Calculated properties

PBEsol on r²SCAN+rVV10 geometries predicts that La in place of Ga at the 180° domain wall on (10-10) in wurtzite GaN (the zigzag inversion boundary IDB*, charge 0, one defect per 99 Å² of wall, wall moving held flat) (remark: not checked against measurements) has a barrier to the wall stepping through the defect in the more favorable direction of 3.276 eV, an energy barrier for the domain wall to step through the defect in the harder direction of 3.570 eV, a highest overall energy barrier for domain-wall motion past the defect in the easier direction of 3.464 eV, a largest overall uphill energy for the domain wall to get past the defect, harder of the two directions of 3.570 eV and a ΔE‡ for motion of the undefected domain wall, same area of wall of 3.305 eV.

r²SCAN+rVV10 predicts that Y replacing Al at the 180° (213̄0) DW in wurtzite-phase AlN (IDB* inversion domain boundary, kinks every 2½ unit cells, wall step by motion of these kinks, defect charge 0, 1 defect per 82 Å² of wall) (remark: not checked against measurements) has a barrier to the wall stepping through the defect in the more favorable direction of 0.795 eV, an energy barrier for the domain wall to step through the defect in the harder direction of 0.827 eV, a highest overall energy barrier for domain-wall motion past the defect in the easier direction of 1.181 eV, a largest overall uphill energy for the domain wall to get past the defect, harder of the two directions of 1.198 eV and a ΔE‡ for motion of the undefected domain wall, same area of wall of 1.025 eV.

PBEsol on r²SCAN+rVV10 geometries predicts that N dopant on the O site at the 180° (010) domain wall in orthorhombic Pca2_1 Hf₀.₅Zr₀.₅O₂ (Pbca-type DW (tetragonal-mode reversal, no polar-layer shift), alternating (001) cation planes, charge state -1, 3-coordinate O site at (0.25, 0.75, 0.25) of the nonpolar parent, 53 Å² of DW per defect, DW migration with O crossing the cation plane) (remark: not checked against measurements; uncorrected for its images' field, which can attract the wall) has a barrier to the wall stepping through the defect in the more favorable direction of 0.729 eV, an energy barrier for the domain wall to step through the defect in the harder direction of 0.777 eV, a highest overall energy barrier for domain-wall motion past the defect in the easier direction of 0.774 eV and a largest overall uphill energy for the domain wall to get past the defect, harder of the two directions of 0.806 eV.

r²SCAN on r²SCAN+rVV10 geometries predicts that Hf in place of Al at the 180° domain wall on (21-30) in wurtzite AlN (an IDB* with a kink every 2½ cells, whose step moves those kinks, at +4% biaxial strain across the polar axis, charge +1, one defect per 83 Å² of wall) (remark: not checked against measurements; uncorrected for its images' field, which can attract the wall) has a barrier to the wall stepping through the defect in the more favorable direction of 0.456 eV, an energy barrier for the domain wall to step through the defect in the harder direction of 0.461 eV, a highest overall energy barrier for domain-wall motion past the defect in the easier direction of 0.812 eV and a largest overall uphill energy for the domain wall to get past the defect, harder of the two directions of 0.819 eV.

PBEsol on r²SCAN+rVV10 geometries predicts that Si dopant on the Hf site at the 180° (110) domain wall in orthorhombic Pca2_1 Hf₀.₅Zr₀.₅O₂ (with the tetragonal pattern reversed and the polar layers in register, cations ordered in planes that alternate along c, charge 0, defect at (0.5, 0.5, 0) of the non-polar parent's cell, one defect per 74 Å² of wall, wall moving with oxygen crossing the cation plane) (remark: not checked against measurements; depends on the cell's width; a well on the path isn't counted) has a barrier to the wall stepping through the defect in the more favorable direction of 0.269 eV, an energy barrier for the domain wall to step through the defect in the harder direction of 0.604 eV, a highest overall energy barrier for domain-wall motion past the defect in the easier direction of 0.604 eV and a largest overall uphill energy for the domain wall to get past the defect, harder of the two directions of 0.885 eV.

PBEsol on r²SCAN+rVV10 geometries gives H replacing O at the 180° (213̄0) DW in wurtzite-phase ZnO (IDB* inversion domain boundary, kinks every 2½ unit cells, wall step by motion of these kinks, defect charge +1, 1 defect per 89 Å² of wall) (remark: not checked against measurements; uncorrected for its images' field, which can attract the wall) a barrier to the wall stepping through the defect in the more favorable direction of 0.252 eV, an energy barrier for the domain wall to step through the defect in the harder direction of 0.252 eV, a highest overall energy barrier for domain-wall motion past the defect in the easier direction of 0.724 eV and a largest overall uphill energy for the domain wall to get past the defect, harder of the two directions of 0.732 eV.

r²SCAN on r²SCAN+rVV10 geometries predicts that polar orthorhombic Pca2₁ ZrO₂ with La on an Zr site paired with a vacant O site at the 180° domain wall on (010) (tetragonal distortion in antiphase across a Pbca-like boundary, polar layers not offset, net charge +1, pair at nonpolar parent coordinates (0, 0, 0) and (0.25, -0.25, 0.25), O site of coordination number 3, 54 Å² of boundary per pair, boundary motion with O traversing the cation plane) (remark: not checked against measurements; the defect's form is only metastable; uncorrected for its images' field, which can attract the wall) has a barrier to the wall stepping through the defect in the more favorable direction of 0.655 eV, an energy barrier for the domain wall to step through the defect in the harder direction of 0.820 eV, a highest overall energy barrier for domain-wall motion past the defect in the easier direction of 0.848 eV and a largest overall uphill energy for the domain wall to get past the defect, harder of the two directions of 0.920 eV.

r²SCAN+rVV10 predicts that Ce replacing Al at the 180° (101̄0) DW in wurtzite-phase AlN (zigzag inversion domain boundary (IDB*), charge state q = +1, one defect per 93 Å² of wall, planar wall motion) (remark: not checked against measurements; uncorrected for its images' field, which can attract the wall) has a barrier to the wall stepping through the defect in the more favorable direction of 2.870 eV, an energy barrier for the domain wall to step through the defect in the harder direction of 2.986 eV, a highest overall energy barrier for domain-wall motion past the defect in the easier direction of 3.177 eV and a largest overall uphill energy for the domain wall to get past the defect, harder of the two directions of 3.213 eV.

HSE06 on r²SCAN+rVV10 geometries predicts that Y dopant on the Hf site at the 180° (010) domain wall in orthorhombic Pca2_1 Hf₀.₅Zr₀.₅O₂ (with the tetragonal pattern reversed and the polar layers in register, which is locally Pbca, cations ordered in planes that alternate along c, at +1% biaxial strain across the polar axis, charge -1, defect at (0, 0, 0) of the non-polar parent's cell, one defect per 53 Å² of wall, wall moving with oxygen crossing the cation plane) (remark: not checked against measurements; uncorrected for its images' field, which can attract the wall) has a barrier to the wall stepping through the defect in the more favorable direction of 1.006 eV, an energy barrier for the domain wall to step through the defect in the harder direction of 1.016 eV, a highest overall energy barrier for domain-wall motion past the defect in the easier direction of 1.006 eV and a largest overall uphill energy for the domain wall to get past the defect, harder of the two directions of 1.016 eV.

HSE06 on r²SCAN+rVV10 geometries predicts that Hf in place of Zr at the 180° domain wall on (010) in polar orthorhombic (Pca21) Hf0.5Zr0.5O2 (with the tetragonal pattern reversed and the polar layers in register, which is locally Pbca, cations ordered in planes that alternate along c, charge 0, defect at (0.5, 0, 0.5) of the non-polar parent's cell, one defect per 53 Å² of wall, wall moving with oxygen crossing the cation plane) (remark: not checked against measurements) has a barrier to the wall stepping through the defect in the more favorable direction of 0.892 eV, an energy barrier for the domain wall to step through the defect in the harder direction of 0.896 eV, a highest overall energy barrier for domain-wall motion past the defect in the easier direction of 0.893 eV, a largest overall uphill energy for the domain wall to get past the defect, harder of the two directions of 0.896 eV and a ΔE‡ for motion of the undefected domain wall, same area of wall of 0.849 eV.

HSE06 on r²SCAN+rVV10 geometries gives Zr dopant on the Hf site at the 180° (100) domain wall in orthorhombic Pca2_1 HfO₂ (with the tetragonal pattern reversed and the polar layers in register, charge 0, defect at (0, 0, 0) of the non-polar parent's cell, one defect per 51 Å² of wall, wall moving with oxygen crossing the cation plane) (remark: not checked against measurements) a barrier to the wall stepping through the defect in the more favorable direction of 0.088 eV, an energy barrier for the domain wall to step through the defect in the harder direction of 0.107 eV, a highest overall energy barrier for domain-wall motion past the defect in the easier direction of 0.126 eV, a largest overall uphill energy for the domain wall to get past the defect, harder of the two directions of 0.130 eV and a ΔE‡ for motion of the undefected domain wall, same area of wall of 0.097 eV.

r²SCAN on r²SCAN+rVV10 geometries predicts that Fe substituting for Ti at the 180° domain wall on (100) in tetragonal BaTiO₃ (biaxially clamped to SrTiO₃ along a and b, defect charge state -1, located at (0.5, 0.5, 0.5) of the paraelectric parent cell, periodic wall area 65 Å² per defect, wall moved without bending) (remark: not checked against measurements; uncorrected for its images' field, which can attract the wall) has a barrier to the wall stepping through the defect in the more favorable direction of 0.180 eV, an energy barrier for the domain wall to step through the defect in the harder direction of 0.180 eV, a highest overall energy barrier for domain-wall motion past the defect in the easier direction of 0.322 eV and a largest overall uphill energy for the domain wall to get past the defect, harder of the two directions of 0.322 eV.

r²SCAN+rVV10 predicts that wurtzite GaN with a nitrogen vacancy at a 180° domain wall on the (101̄0) plane (zigzag inversion domain boundary (IDB*), charge state q = +1, one defect per 99 Å² of wall, planar wall motion) (remark: not checked against measurements; uncorrected for its images' field, which can attract the wall) has a barrier to the wall stepping through the defect in the more favorable direction of 2.940 eV, an energy barrier for the domain wall to step through the defect in the harder direction of 3.149 eV, a highest overall energy barrier for domain-wall motion past the defect in the easier direction of 3.704 eV and a largest overall uphill energy for the domain wall to get past the defect, harder of the two directions of 3.713 eV.

r²SCAN+rVV10 predicts that a vacancy of O at the 180° domain wall on (010) in polar orthorhombic (Pca21) HfO2 (with the tetragonal pattern kept and the polar layers in register, charge +1, defect at (0.25, 0.75, 0.25) of the non-polar parent's cell, 3-fold O site, one defect per 53 Å² of wall, wall moving with oxygen staying in its cation tetrahedron) (remark: not checked against measurements; a lower form on the path isn't counted; uncorrected for its images' field, which can attract the wall) has a barrier to the wall stepping through the defect in the more favorable direction of 0.015 eV, an energy barrier for the domain wall to step through the defect in the harder direction of 0.016 eV, a highest overall energy barrier for domain-wall motion past the defect in the easier direction of 0.344 eV and a largest overall uphill energy for the domain wall to get past the defect, harder of the two directions of 0.350 eV.

PBEsol on r²SCAN+rVV10 geometries predicts that Sn in place of Nb at the 180° domain wall on (11-20) in R3c LiNbO3 (the Y wall, charge -1, defect at (0.5, 0.5, 0.5) of the non-polar parent's rhombohedral cell, one defect per 82 Å² of wall) (remark: not checked against measurements; uncorrected for its images' field, which can attract the wall) has a barrier to the wall stepping through the defect in the more favorable direction of 0.113 eV, an energy barrier for the domain wall to step through the defect in the harder direction of 0.113 eV, a highest overall energy barrier for domain-wall motion past the defect in the easier direction of 0.309 eV and a largest overall uphill energy for the domain wall to get past the defect, harder of the two directions of 0.310 eV.

r²SCAN+rVV10 gives the N-on-O substitutional defect at the 180° ferroelectric domain wall parallel to (112̄0) in R3c LiNbO₃ (Y wall, q = -1, defect at rhombohedral fractional coordinates (0.875, 0.25, 0.625) of the non-polar parent, wall area per defect 82 Å²) (remark: not checked against measurements; uncorrected for its images' field, which can attract the wall) a barrier to the wall stepping through the defect in the more favorable direction of 0.193 eV, an energy barrier for the domain wall to step through the defect in the harder direction of 0.198 eV, a highest overall energy barrier for domain-wall motion past the defect in the easier direction of 0.295 eV and a largest overall uphill energy for the domain wall to get past the defect, harder of the two directions of 0.296 eV.

HSE06 on r²SCAN+rVV10 geometries predicts that La dopant on the Hf site at the 180° (110) domain wall in orthorhombic Pca2_1 Hf₀.₅Zr₀.₅O₂ (with the tetragonal pattern reversed and the polar layers in register, cations ordered in planes that alternate along c, charge -1, defect at (0.5, 0.5, 0) of the non-polar parent's cell, one defect per 74 Å² of wall, wall moving with oxygen crossing the cation plane) (remark: not checked against measurements; depends on the cell's width; uncorrected for its images' field, which can attract the wall) has a barrier to the wall stepping through the defect in the more favorable direction of 0.188 eV, an energy barrier for the domain wall to step through the defect in the harder direction of 0.654 eV, a highest overall energy barrier for domain-wall motion past the defect in the easier direction of 0.614 eV and a largest overall uphill energy for the domain wall to get past the defect, harder of the two directions of 0.697 eV.

r²SCAN+rVV10 predicts that In replacing Al at the 180° (112̄0) DW in wurtzite-phase AlN (armchair inversion domain boundary, defect charge state 0, one defect per 107 Å² of wall area, wall kept planar as it moves) (remark: not checked against measurements) has a barrier to the wall stepping through the defect in the more favorable direction of 2.002 eV, an energy barrier for the domain wall to step through the defect in the harder direction of 2.003 eV, a highest overall energy barrier for domain-wall motion past the defect in the easier direction of 2.259 eV, a largest overall uphill energy for the domain wall to get past the defect, harder of the two directions of 2.259 eV and a ΔE‡ for motion of the undefected domain wall, same area of wall of 2.042 eV.

r²SCAN+rVV10 predicts that Be replacing Ga at the 180° (101̄0) DW in wurtzite-phase GaN (zigzag inversion domain boundary (IDB*), charge state q = -1, one defect per 99 Å² of wall, planar wall motion) (remark: not checked against measurements; uncorrected for its images' field, which can attract the wall) has a barrier to the wall stepping through the defect in the more favorable direction of 3.249 eV, an energy barrier for the domain wall to step through the defect in the harder direction of 3.382 eV, a highest overall energy barrier for domain-wall motion past the defect in the easier direction of 3.585 eV and a largest overall uphill energy for the domain wall to get past the defect, harder of the two directions of 3.586 eV.

PBEsol on r²SCAN+rVV10 geometries predicts that wurtzite AlN with a nitrogen vacancy at a 180° domain wall on the (213̄0) plane (IDB* inversion domain boundary, kinks every 2½ unit cells, wall step by motion of these kinks, defect charge +1, 1 defect per 123 Å² of wall) (remark: not checked against measurements; uncorrected for its images' field, which can attract the wall) has a barrier to the wall stepping through the defect in the more favorable direction of 0.793 eV, an energy barrier for the domain wall to step through the defect in the harder direction of 0.796 eV, a highest overall energy barrier for domain-wall motion past the defect in the easier direction of 1.610 eV and a largest overall uphill energy for the domain wall to get past the defect, harder of the two directions of 1.610 eV.

r²SCAN+rVV10 predicts that F dopant on the O site at the 180° (010) domain wall in orthorhombic Pca2_1 Hf₀.₅Zr₀.₅O₂ (tetragonal mode preserved across the wall, polar layers in registry, layered cation order along c, q = +1, defect at (0.25, 0.75, 0.25) in the nonpolar parent cell, 3-fold coordinated O site, one defect per 53 Å² of wall, wall motion with O remaining in its cation tetrahedron) (remark: not checked against measurements; uncorrected for its images' field, which can attract the wall) has a barrier to the wall stepping through the defect in the more favorable direction of 0.180 eV, an energy barrier for the domain wall to step through the defect in the harder direction of 0.204 eV, a highest overall energy barrier for domain-wall motion past the defect in the easier direction of 0.198 eV and a largest overall uphill energy for the domain wall to get past the defect, harder of the two directions of 0.204 eV.

r²SCAN+rVV10 gives Ta replacing Al at the 180° (101̄0) DW in wurtzite-phase AlN (zigzag inversion domain boundary (IDB*), charge state q = +2, one defect per 93 Å² of wall, planar wall motion) (remark: not checked against measurements; uncorrected for its images' field, which can attract the wall) a barrier to the wall stepping through the defect in the more favorable direction of 2.617 eV, an energy barrier for the domain wall to step through the defect in the harder direction of 2.798 eV, a highest overall energy barrier for domain-wall motion past the defect in the easier direction of 3.243 eV and a largest overall uphill energy for the domain wall to get past the defect, harder of the two directions of 3.324 eV.

r²SCAN on r²SCAN+rVV10 geometries predicts that Al in place of Hf at the 180° domain wall on (010) in polar orthorhombic (Pca21) HfO2 (with the tetragonal pattern reversed and the polar layers in register, which is locally Pbca, charge -1, defect at (0, 0, 0) of the non-polar parent's cell, one defect per 53 Å² of wall, wall moving with oxygen crossing the cation plane) (remark: not checked against measurements; uncorrected for its images' field, which can attract the wall) has a barrier to the wall stepping through the defect in the more favorable direction of 0.702 eV, an energy barrier for the domain wall to step through the defect in the harder direction of 0.955 eV, a highest overall energy barrier for domain-wall motion past the defect in the easier direction of 1.122 eV and a largest overall uphill energy for the domain wall to get past the defect, harder of the two directions of 1.128 eV.

HSE06 on r²SCAN+rVV10 geometries gives Mg replacing Ga at the 180° (101̄0) DW in wurtzite-phase GaN (zigzag inversion domain boundary (IDB*), charge state q = -1, one defect per 197 Å² of wall, planar wall motion) (remark: not checked against measurements; uncorrected for its images' field, which can attract the wall) a barrier to the wall stepping through the defect in the more favorable direction of 6.404 eV, an energy barrier for the domain wall to step through the defect in the harder direction of 6.595 eV, a highest overall energy barrier for domain-wall motion past the defect in the easier direction of 6.745 eV and a largest overall uphill energy for the domain wall to get past the defect, harder of the two directions of 6.745 eV.